Computed values

- delafossite LaCuO2 (space group R-3m, rhombohedral), hydrogen replacing oxygen (H_O), substitution level 1/16: DFT-PBEsol (remark: doubtful) total magnetization of the cell 0.333 μ_B, maximum site-projected spin moment 0.011 μ_B
- ordered In0.75Ga0.25Se (space group R3m, rhombohedral), neutral gallium vacancy (V_Ga), 32 atoms/cell: DFT (LDA) (remark: doubtful: the moment doesn't fit the electron count, so bands are partly filled on this k-mesh) total magnetization of the cell 0.587 μ_B, maximum site-projected spin moment 0.093 μ_B
- tin sulfide (SnS2) (space group R-3m, rhombohedral), tantalum replacing tin (Ta_Sn) (site 2 of 2), substitution level 1/12: rVV10 (remark: doubtful: the moment doesn't fit the electron count, so bands are partly filled on this k-mesh) total magnetization of the cell 0.556 μ_B, maximum site-projected spin moment 0.132 μ_B
- LiAgGa2Se4 (space group I-4), neutral Se-on-Ag antisite, 32-atom cell: DFT (LDA) total magnetization of the cell 0.986 μ_B, maximum site-projected spin moment 0.312 μ_B
- hexagonal WO3 (space group P6/mmm, hexagonal), copper replacing tungsten (Cu_W), with 11.1% copper: BEEF-vdW (remark: doubtful: the moment doesn't fit the electron count, so bands are partly filled on this k-mesh) total magnetization of the cell 3.89 μ_B, maximum site-projected spin moment 0.967 μ_B
- As2 B4 P1 Sb1 (space group Pmm2, orthorhombic), neutral phosphorus interstitial (P_i), 64 atoms/cell: DFT-r2SCAN total magnetization of the cell 0.926 μ_B, maximum site-projected spin moment 0.088 μ_B
- sodium chromium fluoride (NaCrF6) (space group R-3, rhombohedral), manganese replacing chromium (Mn_Cr), substitution level 1/4: DFT-HSE06 total magnetization of the cell 3 μ_B, maximum site-projected spin moment 0.996 μ_B
- 1T-HfS2, copper replacing hafnium (Cu_Hf), substitution level 1/9: DFT-r2SCAN (remark: doubtful: the moment doesn't fit the electron count, so bands are partly filled on this k-mesh) total magnetization of the cell 2.111 μ_B, maximum site-projected spin moment 0.509 μ_B
- Al3 As2 Ga1 P2 (space group Amm2, orthorhombic), neutral phosphorus-on-gallium antisite defect (P_Ga), 32 atoms/cell: B1WC (remark: doubtful) total magnetization of the cell 0.500 μ_B, maximum site-projected spin moment 0.048 μ_B
- Cu1 O7 P2 Zn1 (space group C2, monoclinic), fluorine replacing oxygen (F_O) (site 1 of 4), substitution level 1/28: DFT-PBEsol total magnetization of the cell 3 μ_B
- vanadium oxide (VO3) (space group C2/m, monoclinic), phosphorus replacing oxygen (P_O) (site 3 of 6), with 8.33% phosphorus: LDA+U total magnetization of the cell 3 μ_B, maximum site-projected spin moment 1.258 μ_B
- Cd2 Mg1 S1 Te2 (space group P3m1, trigonal), vanadium replacing cadmium (next to 3 S and 1 Te), substitution level 1/8: r2SCAN+D3(BJ) total magnetization of the cell 3 μ_B, maximum site-projected spin moment 2.458 μ_B